* surface obtained by adding 1.4 F atoms per nm² to the bare (100) face of TiN, recoil ejection of TiF from the surface, single trajectory, recoil energy 8.762 eV, whole TiF group kicked along the outward surface normal, 5 Ti–N bonds to the surface, group's Ti atom 1.83 Å below the topmost atom, 0.71 nm² cell, 0 K: r²SCAN molecular dynamics net restoring force F acting on the recoiling TiF at 149.82 fs 0.42 eV/Å
* Mo (molybdenum) [Im-3m, cubic], F-S pair, with F off-centre on a vacant Mo site and S on the Mo site,, cell with 108 lattice sites, actual separation 2.67 Å, nominal site separation 2.73 Å, no bridging host atom, F 4-fold coordinated to Mo: PBEsol on rescaled r²SCAN geometries (remark: the same calculation in r2SCAN missed its lab check on indium's pairs in Cu and Ag; may include binding to the vacancy beside F) Eb (positive if bound) 1.109 eV
* O vacancy near the interface of amorphous HfO2 on one-layer MoS2, d = 5.0 Å from interface 2 into a-HfO2, local coordination 3 × Hf: HSE06+D3(BJ) (remark: one site in one model) net magnetic moment (spin only) in charge state 0 0.00 μB, shortest Hf-Hf distance across the vacancy in charge state 0 3.44 Å
* Si dangling bond backed by Si_2O, with added SH, in the interface region of Al2O3 on a Si(001) substrate, bottom interface Si(001)/Al2O3, no. 2, 0.6 Å on the Si side: HSE06 hybrid DFT (remark: one site in one model; shallow levels aren't counted; a lower structure may be missing; the passivant also bonds to other atoms) stable defect charge state q from VBM to CBM of Si 0.00 e
* Q³ α-cristobalite SiO2(101) surface (4.9 SiOH nm⁻²), band of the Hf-C stretch of CH3 bonded to Hf (mixed with the Hf-O stretch of O bonded to C and Hf; one mode per cell) at the reacting site after the step O-H* + Hf(MeCp)2Me(OMe) → O-Hf(MeCp)Me(OMe)* + MeCpH, 1.6 nm² supercell: DFT (PBEsol) (remark: the product may have lower forms) avg. bond length (stretching bonds) 2.207 Å
* the gas-phase abstraction Cu(P(CH3)3)(acac) + OH → Cu(P(CH2)(CH3)2)(acac) + H2O, acac: acetylacetonate: ωB97X-D3(BJ) C–H bond distance (reacting bond, first reactant) 1.10 Å, Mayer's bond order for the reacting carbon-hydrogen bond in the first-listed reactant 0.94, Cu partial charge in the first reactant (Hirshfeld scheme) 0.29 e, Hirshfeld charge of the reaction-site C atom in the first reactant -0.17 e
* interstitial H in amorphous In-Al-Zn oxide (In:Al:Zn = 3:1:2), charge -1, with H bonded to In at 1.80 Å, In at 2.13 Å, and 2.46 Å from the nearest O: r2SCAN meta-GGA (remark: a learned potential made the glass; this method's wavenumbers just missed their lab check) harmonic ν_max of H 1490 cm⁻¹, QTAIM charge of H -0.43 e
* diamond-cubic Ge [Fd-3m], Y on Ge's site, at the measured lattice, charge 0, spin 1/2, about C3v symmetry, nucleus: Ge with 3 Ge at 2.51 to 2.52 Å and 1 Y at 3.58 Å, with the most spin: HSE06 hybrid DFT (remark: this charge is never the stable one; probably depends on the cell's size; sensitive to the k-mesh) site spin magnetisation (Voronoi-cell integration) 0.178 electrons, s-orbital spin population in the atom's PAW sphere 0.059 electrons, atomic p spin population ρp (PAW sphere) 0.069 electrons, d-projected spin magnetization within the atom's PAW sphere -0.001 electrons
* CdF2(111) facet, reaction Cd* + F* + H(Me2amd)(g) → Cd(Me2amd)* + HF(g) (Me2amd = N,N'-dimethylacetamidinate) at a top Cd atom (originally bonded to 7 F), surface unit cell of 1.50 nm²: r²SCAN+rVV10 (remark: not checked against measurements; a state may be metastable) ligand uptake energy (negative = exothermic) 0.15 eV
* OH⁻ etching of the Si-H bond of the SiH(CH3)2-H cluster (model for H-rich SiC or SiCO) in water, with 3 extra explicit water molecules and 1 M etchant, via an associative route: ωB97M-V/C-PCM//B3LYP-D4 (remark: this method missed its lab check; in ωB97M-V/SMD it lies below a neighboring minimum, so is no barrier from that side) ΔG‡ for H transfer via TS3 measured from the separated reactants at 25 °C 28.4 kJ mol⁻¹
* (10-10)-oriented β-Si3N4 covered by NH2 and NH species at respective areal densities of 4.5 and 4.5 per nm², etch step (*N)2SiF2 + HCl(g) → (*N)SiClF2 + *NH (HCl breaking the Si-N back bond; once the site has reacted with 1 HF), 1.32 nm² supercell: r²SCAN+rVV10 (remark: charges from the smooth valence density) total Bader charge of the gas-derived atoms in the adsorbed product state -0.31 e
* surface-fluorinated (-111)-oriented monoclinic HfO2 (fluorine areal density 18.3 nm⁻²), surface Hf atom (bonded to 4 F and 4 O; 2.3 Å below the adsorbate-free surface's top heavy atom; one of 4 alike) beside intact adsorbed NMe3, adsorption density 0.76 nm⁻²: HSE06 ΔSCF on r²SCAN+rVV10 geometries (remark: its lab check passed, but had no case like this; the surface is metastable, as it has a lower form; its calibration, in a metal, may not carry over; a bond of the surface opens; less sure for a transition metal in a compound) EB(Hf 4f7/2) (adsorbate-free surface E_vac = 0, calibrated to one experimental line) 24.91 eV
* VC (vanadium carbide) [Fm-3m, cubic], interstitial B (B_i) diffusion, exposed to B2H6 and H2 at 1 bar each, extrapolated from infinite dilution, ignoring compound formation: RPBE + harmonic transition-state theory on rescaled r²SCAN geometries and vibrations (remark: not checked against measurements; run without spin, though r2SCAN would give the crystal moments; beyond the dilute limit, so only a formal value) log10 permeability in atoms/(m·s) at 800 °C 10.2
* product complex of the gas-phase ligand exchange Ru(acac)2(CO)2 + Al(CH3)3 → Ru(acac)(CH3)(CO)2 + Al(acac)(CH3)2, singlet; acac: acetylacetonate: PBE0-D3(BJ)//ωB97X-D3(BJ) (remark: not checked against measurements) H − H(separated reactants) at 298 K -163.4 kJ mol⁻¹
* 3C-silicon carbide, V_Si–P_Si complex, 3C polytype, charge -1, spin 1, about Cs symmetry, nucleus: Si with 4 C at 1.83 to 1.91 Å, 1.83 Å from the atom with the most spin, mean of 2 alike: DD-PBE0 on HSE06 geometries (remark: the isotropic part lacks core polarization) ²⁹Si Fermi contact term 10.5 MHz, ²⁹Si anisotropic HFCC A_aniso (A∥ = A_iso + 2A_aniso) -0.40 MHz
* polar orthorhombic ZrO2 (space group Pca2_1) with 6.25% of the cations replaced by La and 3.12% of the anions replaced by Cl, stress-free, single Zr30La2O62Cl2 special quasirandom structure, collective polarization reversal through the Pbcm intermediate with oxygen crossing the cation planes: r2SCAN meta-GGA (remark: not checked against measurements) barrier height for polarization switching 114.9 meV per formula unit, total energy change on polarization reversal with the dopant configuration frozen 26.6 meV per formula unit, spontaneous polarization Ps (half the switched charge along c) 63.3 μC/cm2